First-principles data

| Compound | Symmetry | Case | Functional | Remark | Result |
|---|---|---|---|---|---|
| amorphous oxide with a metal composition of In:Ga:Zn = 4:1:1 | - | O atom (neighbours Ga at 1.85 Å (which has 4 O), In at 2.16 Å (6 O), In at 2.16 Å (5 O); 2.09 Å from the defect) at an O vacancy (charge +2; the missing O was bonded to 2 In and 1 Ga; nearest metals In at 2.1 Å, In at 2.2 Å, Ga at 2.2 Å, In at 3.2 Å and In at 3.9 Å), smeared by 1 eV, energy axis anchored to the peak position measured for ZnO | r2SCAN with half a core hole | such values missed their lab check; a learned potential made the glass | O K-edge onset energy (σ = 0.25 Mb) 531.81 eV; normalized first moment of the O K-edge XAS spectrum over 528–548 eV 538.32 eV; oxygen K-edge absorption peak energy (1st of 4 peaks) 533.8 eV; photon energy of O K-edge absorption peak 2 of 4 536.1 eV; position of the 3rd of 4 oxygen K-edge X-ray absorption peaks 537.9 eV; oxygen K-edge absorption peak energy (4th of 4 peaks) 540.1 eV |
| a-SiO$_{2}$ terminated by OH at an areal density of 4.1 nm⁻² | - | band of the wag of SiH2 bonded to two O (mixed with the bend of OH bonded to Si; antisymmetric Si-O stretch of O bonded to two Si; one mode per cell) at the reacting site after the step O-H* + O-SiH3* → (O)2SiH2* + H2 (earlier: SiH3(NiPr2) binds at O-H and loses NiPr2 as HNiPr2), 1.5 nm² surface cell | r2SCAN+rVV10 | one small patch, and a learned potential made the glass; the product may have lower forms | relative contribution of the named vibration to the band 28 % |
| bare W(110) | - | ordered monolayer of the phosphonic acid C4H11O3P (R-PO(OH)2 → RPO3H* + ½ H2, R = butyl), 4.72 molecules per nm², 1 per cell | BEEF-vdW on rev-vdW-DF2 geometries | not checked against measurements | reaction energy per molecule relative to the uncoated surface and gas-phase molecules (negative = favorable) -2.49 eV; substrate work function before coating 5.07 eV |
| the reaction RuH2* → RuH* + H* on Ru(0001) | - | - | harmonic transition-state theory on rev-vdW-DF2 | this method missed its lab check on barriers | log10 k$_{fwd}$ (s⁻¹) at 200 °C 11.9; log10 k$_{fwd}$ (s⁻¹) at 300 °C 12.1; log10 k$_{fwd}$ (s⁻¹) at 400 °C 12.2; log10 of the site-normalized backward rate constant in s⁻¹ at unit coverages, 300 °C 11.1 |
| organosilicate glass (SiCOH) with CH3/Si = 1/3 (Si$_{30}$C$_{10}$O$_{55}$H$_{30}$ model) | - | one NO molecule, at the transition state in the bottleneck of one simulation cell, centered 1.66 Å from the nearest atom of the unperturbed glass, shortest contact N···H 2.18 Å | r2SCAN+rVV10 | the glass is a bond-switching model; the search can miss sites where the gas takes an electron or reacts; the barrier is only a lower bound for its path; the top is approximate, as no saddle converged | maximum guest harmonic frequency in the frozen-host approximation 1970 cm-1; 2nd highest harmonic eigenfrequency of the guest with the glass immobilised 200 cm-1; 3rd highest harmonic frequency of the guest (host atoms fixed) 170 cm-1; rigid-host harmonic frequency ω of guest mode 4 (in descending order of frequency) 160 cm-1; rigid-host harmonic frequency ω of guest mode 5 (in descending order of frequency) 120 cm-1 |
| orthorhombic hafnium silicide HfSi | Pnma | Si lattice sites left vacant at random, c = 6.2/100 per lattice site, or 12% relative to Si sites only | r2SCAN on PBEsol geometries | - | DOS at E$_{F}$ 0.48 states/(eV atom) |
| 4H-SiC | P63mc | Ru on Si's site, 4H polytype, hexagonal (h) Si site, neutral, averaged over directions | HSE06 (partly with r2SCAN force constants) + T-matrix and Boltzmann transport | the same calculation in r2SCAN missed its lab check; from a small supercell, whose images affect the defect strongly | defect concentration for a 10% reduction in lattice thermal conductivity at 300 K 1.3e+18 cm⁻³; defect concentration for a 50% reduction in lattice thermal conductivity at 300 K 4.8e+19 cm⁻³ |
| 2×1-reconstructed Si$_{0.5}$Ge$_{0.5}$(100) surface, one H per dimer atom | - | etch step (*Ge)2(*SiH)GeH + H2O(g) + H2O(g) → (*Ge)2(*SiH)Ge(OH) + H2(g) + H2O(g) (H2O replacing H, with a second H2O as the proton's relay), 1.22 nm² supercell | transition-state theory on ωB97M-V//r2SCAN+rVV10 | r2SCAN+rVV10 missed its lab check on barriers; one random arrangement of the alloy | log10 of the kinetic constant in s⁻¹ for the adsorbed molecule passing over the barrier at 25 °C -23.5; log10 of the kinetic constant in s⁻¹ for the adsorbed molecule passing over the barrier at 250 °C -9.0; log10 of the kinetic constant in s⁻¹ for the adsorbed molecule passing over the barrier at 600 °C -1.4 |
| loss of one O atom from adsorbed WOF$_{3}$ to the surface, forming WF$_{3}$* and O*, on Si-terminated WSi$_{2}$(112) in the tetragonal phase | - | - | RPBE//rev-vdW-DF2 | a much lower path may exist | forward barrier E$_{a}$,fwd, referenced to the adsorbed reactant 1.46 eV |
| a-HfO$_{2}$ with an OH site density of 6.7 sites/nm² | - | tetrakis(dimethylamido)hafnium adsorbed on a full inhibitor layer of pyrrole (bound by pyrrole + OH* → C4H4N* + H2O; 3.3 per nm²), less one molecule per cell,, surface cell area 1.19 nm² | transition-state theory on rev-vdW-DF2//r2SCAN+rVV10 | not checked against measurements; one patch of a glass that a learned potential made; with estimated vibrations | Arrhenius desorption activation energy of the intact molecule at 250 °C 0.80 eV; decadic logarithm of the molecular desorption rate constant in s⁻¹ at 150 °C 9.5; decadic logarithm of the molecular desorption rate constant in s⁻¹ at 250 °C 11.4; decadic logarithm of the molecular desorption rate constant in s⁻¹ at 350 °C 12.6 |
| clean Co(0001) | - | N atom (bonded to 2 C and Si, and to Co of the surface) of intact adsorbed SiMe3(NMe2), adsorbed at a surface density of 1.19 × 10¹⁴ per cm² | PBEsol ΔSCF on r2SCAN+rVV10 geometries | its lab check passed, but had no case like this | binding energy E$_{b}$ of the nitrogen 1s level with respect to the Fermi energy after calibration to one experimental line 399.23 eV |
| non-crystalline InGaZnO$_{4}$ | - | In atom (bonded to 5 O; 3.14 Å from the defect) at an O vacancy holding one H (charge -1; as H on metal; the missing O was bonded to 1 Ga and 3 Zn; nearest metals Zn at 1.8 Å, Zn at 1.9 Å, Zn at 2.0 Å, Ga at 3.0 Å and In at 3.3 Å) | r²SCAN | such values missed their lab check, which had only other elements; a learned potential made the glass; it may ionize in a larger cell; metals trap two of the electrons, and in HSE06 such forms are almost never as stable as charge +1; the sign means little, as η is near 1 | ¹¹⁵In NQCC (C_Q) 88 MHz; EFG asymmetry parameter η 0.91 |
| hexagonal La$_{2}$O$_{3}$ | P-3m1 | complex formed by H at an interstitial site and a Si dopant on a La site, global-minimum configuration found for each charge state | r²SCAN | not checked against measurements | charge-state +2 relaxation volume, Fermi level pinned to the valence band edge 1.9 Å³; relaxation volume at charge +2, Fermi level at the bottom of the conduction band 2.5 Å³; sensitivity of the defect formation energy to biaxial tensile strain in the (001) plane, charge state +2, electron chemical potential at the VBM 282 meV/%; lowest slope of formation energy vs. tensile strain among defect orientations, uniaxial stress along [100], charge +2, Fermi level at the valence band maximum 13 meV/%; upper limit over orientations of the formation energy vs. tensile strain slope, uniaxial stress along [100], charge +2, Fermi energy at the valence band edge 75 meV/% |
| an SnS-type monolayer of SnSe | - | at +2% strain along the zigzag axis with the other axis held, uniform polarization reversal at fixed lattice, at the transition state | r2SCAN+rVV10 | not checked against measurements | shortest Sn–Se interatomic distance for Sn with 5 neighbours 2.67 Å; longest Sn–Se contact around Sn in 5-fold coordination 3.29 Å |
| polar orthorhombic (Pca2_1) ZrO$_{2}$, Al on 6.25% of cation sites, Sc on 6.25% of cation sites, compensating O vacancies on 3.12% of O sites | - | 0 GPa, Zr$_{28}$Al$_{2}$Sc$_{2}$O$_{62}$ quasirandom supercell, single configuration, single domain, 1-axis on the long axis, 3-axis on the polarization vector as defined from cubic fluorite | r²SCAN | not checked against measurements; the polar phase is strongly distorted; a more distorted form of the stress-free polar phase is lower | stiffness tensor element c$_{11}$ 276 GPa; stiffness tensor element c$_{22}$ 367 GPa; stiffness tensor element c$_{33}$ 366 GPa; stiffness tensor element c$_{23}$ 123 GPa; stiffness tensor element c$_{13}$ 90 GPa; stiffness tensor element c$_{12}$ 114 GPa |
| missing oxygen atom in amorphous In-Zn oxide with an In-to-Zn atomic ratio of 2:1 | - | Δμ = 0 relative to ½O$_{2}$, E$_{F}$ = CBM, sample 3 with 168 atoms | HISS | a learned potential made the glass; not checked against measurements; corrected for the glass's own relaxation | ΔE$_{f}$ of the most stable configuration among the sites, q = +2 2.39 eV |
| amorphous oxide with a metal composition of In:Ga:Zn = 2:1:3 | - | Zn atom (neighbours O at 1.89, 1.92, 2.02 and 2.16 Å; nearest metal Zn at 2.66 Å; 2.46 Å from the defect) at an O vacancy (charge +1; the missing O was bonded to 1 In and 2 Zn; nearest metals In at 1.4 Å, Zn at 2.5 Å, Zn at 2.8 Å, In at 3.0 Å and Zn at 3.2 Å) | HSE06 on r2SCAN geometries | a learned potential made the glass; this form is never the stable one in HSE06 | s-like net spin within the atom's PAW radius -0.001 electrons; spin-up minus spin-down p occupancy of the atom's PAW sphere 0.000 electrons; spin-up minus spin-down d occupation in the atom's PAW sphere 0.005 electrons |
| clean Si(001)-(2×1) surface | - | band of the Si-H stretch of SiH bonded to three Si (one mode per cell) at the reacting site after the step Ge2H6(g) → Ge2H5* + H* (at neighbouring atoms of two dimers in one row (bare Si and bare Si)), 2.4 nm² surface cell | rev-vdW-DF2 | the product may have lower forms | wave number (harmonic) 2056 cm-1 |
| amorphous oxide with a metal composition of In:Ga:Zn = 5:1:3 | - | O atom (bonded to 3 In and 1 Ga; to 2 In, 1 Ga and 1 Zn without the defect; 2.91 Å from the defect) at interstitial H (charge -1; as a hydroxyl; nearest metals Zn at 2.4 Å, In at 2.6 Å, Zn at 2.6 Å, In at 2.7 Å and Zn at 2.9 Å) | r²SCAN | such values missed their lab check; a learned potential made the glass; it may ionize in a larger cell; metals trap two of the electrons, and in HSE06 such forms are almost never as stable as charge +1; includes a lasting rearrangement of the glass | ¹⁷O NMR quadrupolar coupling parameter C_Q 3.24 MHz; EFG asymmetry parameter η 0.50 |
| RhCl adsorbed on Rh(111) precovered with 6.0 O per nm² | - | 1.01 nm² cell | optB88-vdW//rev-vdW-DF2 | the same calculation in rev-vdW-DF2 missed its lab check on clean surfaces | energy of formation from Rh(s), HCl(g) and H$_{2}$(g) 0.25 eV; ΔE$_{ads}$ relative to the clean surface (positive = weaker adsorption) 0.13 eV |
| YRh2B2C | I4/mmm | r2SCAN structure | LAK + Boltzmann transport with a constant mean free path | the same calculation in r2SCAN missed its lab check | n$_{H}$(295 K) from the magnitude of the mean Hall coefficient 2.38 ×10²² cm⁻³; μ$_{H}$/λ at 295 K (mean free path λ in nm) 1.89 cm2/V·s |
| OH-terminated a-Al$_{2}$O$_{3}$ (rearranged) after substitution of Br for 0.9 OH per nm² | - | 1.11 nm² supercell | r2SCAN+rVV10 | one patch of a glass that a learned potential made | change in vacuum level on surface modification, aligned to the potential in the slab interior 0.34 eV |
| Al(CH3CH(CH2)CH3)I2 adsorbed on Al-terminated Al3Ti(110) | - | - | detailed balance with unit sticking on RPBE//rev-vdW-DF2 | the same calculation in rev-vdW-DF2 missed its lab check on binding energies; an adsorbate has partly split; some starts fell apart, so it may be short-lived | log10 of the thermal desorption rate constant k$_{des}$ in s⁻¹ at 200 °C 9.9; log10 of the thermal desorption rate constant k$_{des}$ in s⁻¹ at 300 °C 11.3; log10 of the thermal desorption rate constant k$_{des}$ in s⁻¹ at 400 °C 12.2 |
| ScCu4Sn | F-43m | r2SCAN structure | PBEsol + Boltzmann transport with a constant relaxation time | the same calculation in r2SCAN missed its lab check on Hall coefficients for a constant mean free path; the lattice has imaginary phonons at 295 K in one or more functionals | ordinary low-field Hall coefficient R$_{H}$ at 295 K (negative for electrons) -3.56 ×10⁻¹⁰ m³/C |
| Zn(C2H5) adsorbed on Mo(110) | - | - | RPBE//rev-vdW-DF2 | the same calculation in rev-vdW-DF2 missed its lab check | energy of formation from Zn(s), CH$_{4}$(g) and H$_{2}$(g) 1.15 eV |
| reaction cod* → cyclo[CCH2CH2CHCHCH2CH2CH]* + H* on Al-terminated θ-CuAl2(001) | - | cod: 1,5-cyclooctadiene | optB88-vdW//rev-vdW-DF2 | the same calculation in rev-vdW-DF2 missed its lab check | forward barrier E$_{a}$,fwd, referenced to the adsorbed reactant 1.39 eV; energy of the activated complex relative to the reactant in the gas phase 0.02 eV |
| amorphous oxide with a metal composition of In:Ga:Zn = 2:2:1 | - | O atom (bonded to 2 Ga; to 2 Ga and 1 Zn without the defect; 1.34 Å from the defect) at interstitial H (charge -1; as a hydroxyl; nearest metals Zn at 2.3 Å, Ga at 2.4 Å, Ga at 2.4 Å, In at 2.8 Å and In at 2.9 Å) | HSE06 on r2SCAN geometries | such values missed their lab check; a learned potential made the glass; it may ionize in a larger cell; metals trap two of the electrons, and in HSE06 such forms are almost never as stable as charge +1 | ¹⁷O NMR quadrupolar coupling parameter C_Q -6.34 MHz |
| RuAl | Pm-3m | Pt on Al's site | LAK + defect scattering theory | not checked against measurements | Δρ$_{0}$/c in the dilute limit 6.95 μΩ cm per at.% |
| 2H-WSe$_{2}$ | - | La dopant on a W site, chemical potentials referenced to the elemental phases | r2SCAN+rVV10 with HSE06 band edges | not checked against measurements | defect formation energy with E$_{F}$ halfway between the VBM and CBM 0.66 eV; ground-state defect charge for E$_{F}$ − E$_{V}$ = E$_{g}$/2 -1 e |
| B1 MgO | - | P dopant on an O site, global-minimum configuration found for each charge state | DD-r2SCAN | not checked against measurements | principal value of the isotropic elastic dipole tensor, P, for q = -1 and E$_{F}$ = E$_{VBM}$ (positive = expansive) 27.7 eV |
| zinc-blende GaAs | - | Cl dopant on an As site, charge +1, spin 1/2, about C3v symmetry, nucleus: As with 4 Ga at 2.45 Å, 6.16 Å from the atom with the most spin, mean of 3 alike | PBEsol on HSE06 geometries | this charge is never the stable one; the isotropic part lacks core polarization; in a test radical the isotropic part was over 25% off the all-electron value | A$_{iso}$(⁷⁵As) 87.9 MHz; ⁷⁵As anisotropic hyperfine constant b (A∥ = a + 2b) 5.00 MHz |
| a free-standing (001) film of 8 cation layers cut from tetragonal (P42/nmc) ZrO2 | - | indexed on a 3.6 × 3.6 × 5.2 Å cell, bare | one-shot HSE06 on r2SCAN+rVV10 orbitals and geometries | not checked against measurements; the k-mesh can miss a band edge | E$_{vac}$ − E$_{VBM}$ averaged over both surfaces 8.37 eV; electron affinity χ (two-surface average) 3.24 eV; calculated bandgap (counting any surface states) 5.13 eV |